DFT results

rev-vdW-DF2//r²SCAN+rVV10 gives the reaction La(CH3COO)2* + F* + CH3COOH(g) → La(CH3COO)3* + HF(g) at a top La atom (originally bonded to 9 F) on LaF₃(0001) (1.33 nm² slab cell) (remark: not checked against measurements) a reaction energy of ligand uptake of -0.11 eV.
RPBE//r²SCAN+rVV10 predicts that the reaction ZrBr* + F* + HBr(g) → ZrBr2* + HF(g) at a top Zr atom (originally bonded to 6 F) on (1̄11) face of β-ZrF₄ (1.80 nm² slab cell) (remark: not checked against measurements; a state may be metastable) has a reaction energy of ligand uptake of 0.86 eV.
HSE06-D3(BJ)//r²SCAN+rVV10 predicts that the reaction Al(CH3)2* + F* + Al(CH3)3(g) → Al(CH3)3* + AlF(CH3)2(g) at the added Al atom (originally bonded to 5 F) on α-AlF₃ (011̄2) surface with one additional AlF₃ unit on it (1.92 nm² slab cell) (remark: not checked against measurements; a state may be metastable) has a reaction energy of ligand uptake of 0.81 eV.
ωB97M-V//r²SCAN+rVV10 predicts that the reaction Al* + F* + HCl(g) → AlCl* + HF(g) at a top Al atom (originally bonded to 2 O and 2 F) on amorphous Al2O3 with 7.2 F per nm² (1.11 nm² cell) (remark: not checked against measurements; one patch of a glass that a learned potential made; the surface is metastable, as it has a lower form) has a reaction energy of ligand uptake of 0.21 eV.
r²SCAN+rVV10 gives the reaction Sc(NMe2)* + F* + HNMe2(g) → Sc(NMe2)2* + HF(g) at a top Sc atom (originally bonded to 5 F) on 5-coordinated surface site of ScF₃ (100) (1.62 nm² slab cell) (remark: not checked against measurements; a state may be metastable) a reaction energy of ligand uptake of 1.53 eV.
ωB97M-V//r²SCAN+rVV10 gives the reaction Zn* + Hdmae(g) → Zn(dmae)* + H* (on O) (dmae = 2-dimethylaminoethoxide) at a top Zn atom (originally bonded to 3 O) on bare wurtzite ZnO(10-10) (1.34 nm² cell) (remark: not checked against measurements) a reaction energy of ligand uptake of -2.42 eV.
RPBE//r²SCAN+rVV10 gives the reaction Zn(OCH3)* + F* + Si(CH3)3(OCH3)(g) → Zn(OCH3)2* + SiF(CH3)3(g) at a top Zn atom (originally bonded to 5 F) on ZnF₂(110) (1.65 nm² slab cell) (remark: not checked against measurements) a reaction energy of ligand uptake of -0.13 eV.
r²SCAN+rVV10 predicts that the reaction Ga* + H(Me2amd)(g) → Ga(Me2amd)* + H* (on O) (Me2amd = N,N'-dimethylacetamidinate) at a top Ga atom (originally bonded to 3 O) on clean β-Ga₂O₃(010) (1.37 nm² slab cell) (remark: not checked against measurements; the surface is metastable, as it has a lower form) has a reaction energy of ligand uptake of -3.75 eV.
r²SCAN+rVV10 predicts that the reaction Y(hfac)* + F* + Hhfac(g) → Y(hfac)2* + HF(g) at a top Y atom (originally bonded to 3 O and 3 F) on fluorine-terminated bixbyite-type Y₂O₃(111) with a F surface density of 3.1 nm⁻² (1.94 nm² slab cell) (remark: not checked against measurements; a state may be metastable) has a reaction energy of ligand uptake of -0.26 eV.
rev-vdW-DF2//r²SCAN+rVV10 gives the reaction ZrBr* + F* + SiBr4(g) → ZrBr2* + SiFBr3(g) at a top Zr atom (originally bonded to 6 F) on β-ZrF4(100) (1.54 nm² cell) (remark: not checked against measurements; a state may be metastable) a reaction energy of ligand uptake of -0.05 eV.
rev-vdW-DF2//r²SCAN+rVV10 gives the reaction ZrH2* + F* + H2(g) → ZrH3* + HF(g) at a top Zr atom (originally bonded to already come out onto the surface, 6.4 Å from its site, and has 6 F) on fluorinated monoclinic ZrO2(-111), with 18.0 F per nm² (in a rebuilt form of the surface, 1.33 nm² cell) (remark: not checked against measurements; includes a rearrangement of the surface; the surface has many rebuilt forms, and lower ones may exist; the surface is metastable, as it has a lower form) a reaction energy of ligand uptake of 1.62 eV.
ωB97M-V//r²SCAN+rVV10 predicts that the reaction Al* + F* + SiCl4(g) → AlCl* + SiFCl3(g) at a top Al atom (originally bonded to 3 N and 3 F) on AlN(0001), with three F for every four top Al atoms (1.33 nm² slab cell) (remark: not checked against measurements; the polar slab has an unscreened field) has a reaction energy of ligand uptake of -0.59 eV.
rev-vdW-DF2//r²SCAN+rVV10 gives the reaction Mg(NMe3)* + NMe3(g) → Mg(NMe3)2* at a top Mg atom (originally bonded to 5 Cl) on MgCl2(10-14) (1.56 nm² cell) (remark: not checked against measurements; a state may be metastable) a reaction energy of ligand uptake of -0.16 eV.
rev-vdW-DF2//r²SCAN+rVV10 gives the reaction Ca(acac)* + F* + Hacac(g) → Ca(acac)2* + HF(g) at a top Ca atom (originally bonded to 7 F) on CaF2(111) (1.52 nm² cell) (remark: not checked against measurements; crowded by its periodic images) a reaction energy of ligand uptake of 0.50 eV.
ωB97M-V//r²SCAN+rVV10 gives the reaction Sn* + CF3COOH(g) → Sn(CF3COO)* + H* (on O) at a top Sn atom (originally bonded to 5 O) on bare rutile-phase SnO₂(110) slab (1.29 nm² slab cell) (remark: not checked against measurements; sensitive to the slab's thickness) a reaction energy of ligand uptake of -3.26 eV.
RPBE//r²SCAN+rVV10 gives the reaction Hf(NH2)* + F* + NH3(g) → Hf(NH2)2* + HF(g) at a top Hf atom (originally bonded to already come out onto the surface, 6.3 Å from its site, and has 6 F) on fluorinated m-HfO₂(1̄11), F areal density 18.3 × 10¹⁴ cm⁻² (rebuilt surface, 1.31 nm² simulation cell) (remark: not checked against measurements; the surface has many rebuilt forms, and lower ones may exist; the surface is metastable, as it has a lower form) a reaction energy of ligand uptake of 1.93 eV.
HSE06-D3(BJ)//r²SCAN+rVV10 gives the reaction Hf* + F* + CF3COOH(g) → Hf(CF3COO)* + HF(g) at a top Hf atom (originally bonded to 6 F) on HfF₄(100) (1.52 nm² slab cell) (remark: not checked against measurements) a reaction energy of ligand uptake of -0.09 eV.
HSE06-D3(BJ)//r²SCAN+rVV10 predicts that the reaction Ni* + Cl* + iPrOH(g) → Ni(OiPr)* + HCl(g) at a top Ni atom (originally bonded to 5 Cl) on NiCl₂(101̄4) (1.44 nm² slab cell) (remark: not checked against measurements) has a reaction energy of ligand uptake of 0.64 eV.
HSE06-D3(BJ)//r²SCAN+rVV10 gives the reaction GaCl2* + F* + HCl(g) → GaCl3* + HF(g) at the added Ga atom (originally bonded to 6 F) on GaF3(01-12) with one added GaF3 unit (2.01 nm² cell) (remark: not checked against measurements) a reaction energy of ligand uptake of -0.17 eV.
RPBE//r²SCAN+rVV10 predicts that the reaction Mn* + CO(g) → Mn(CO)* at a top Mn atom (originally bonded to 5 Cl) on MnCl₂(101̄4) (1.58 nm² slab cell) (remark: not checked against measurements) has a reaction energy of ligand uptake of -0.09 eV.
HSE06-D3(BJ)//r²SCAN+rVV10 gives the reaction In* + F* + Hacac(g) → In(acac)* + HF(g) at a top In atom (originally bonded to 3 O and 3 F) on fluorine-terminated bixbyite-type In₂O₃(111) with a F surface density of 3.4 nm⁻² (1.78 nm² slab cell) (remark: not checked against measurements; a state may be metastable) a reaction energy of ligand uptake of -0.42 eV.
RPBE//r²SCAN+rVV10 gives the reaction Si* + F* + Hacac(g) → Si(acac)* + HF(g) at a top Si atom (originally bonded to 3 O and 1 F) on low-cristobalite SiO₂(101) with 4.9 F per nm² (1.63 nm² slab cell) (remark: not checked against measurements) a reaction energy of ligand uptake of 1.16 eV.
ωB97M-V//r²SCAN+rVV10 gives the reaction Zr* + F* + HBr(g) → ZrBr* + HF(g) at a top Zr atom (originally bonded to already come out onto the surface, 6.4 Å from its site, and has 6 F) on fluorinated m-ZrO₂(1̄11), F areal density 18.0 × 10¹⁴ cm⁻² (rebuilt surface, 1.33 nm² simulation cell) (remark: not checked against measurements; a state may be metastable; the surface has many rebuilt forms, and lower ones may exist; the surface is metastable, as it has a lower form) a reaction energy of ligand uptake of 0.23 eV.
HSE06-D3(BJ)//r²SCAN+rVV10 gives the reaction Sn* + F* + Al(CH3)3(g) → Sn(CH3)* + AlF(CH3)2(g) at a top Sn atom (originally bonded to 6 F) on SnF₄(001) (1.65 nm² slab cell) (remark: not checked against measurements) a reaction energy of ligand uptake of -2.07 eV.
ωB97M-V//r²SCAN+rVV10 gives the reaction Ti* + Hacac(g) → Ti(acac)* + H* (on O) at a top Ti atom (originally bonded to 5 O) on bare anatase TiO2(101) (1.55 nm² cell) (remark: not checked against measurements) a reaction energy of ligand uptake of -1.55 eV.
RPBE//r²SCAN+rVV10 predicts that the reaction Mg(acnac)* + Hacnac(g) → Mg(acnac)2* + H* (on O) (acnac = 4-iminopent-2-en-2-olate) at a top Mg atom (originally bonded to 5 O) on bare MgO(100) (1.41 nm² cell) (remark: not checked against measurements) has a reaction energy of ligand uptake of 0.17 eV.